Simulation summary

Q: What does PBE give for TiCu3CsSe4 (Ama2)?
A: The volume is 26.1 Å³ per atom.